Calculated properties

mBEEF run on orthorhombic HfZrAu2Al2 in Amm2 (remark: doubtful: the cell and its end members may not have kept one structure) finished: alloy formation enthalpy from the P-6m2 parent compounds ZrAuAl and HfAuAl = -27.08 meV atom⁻¹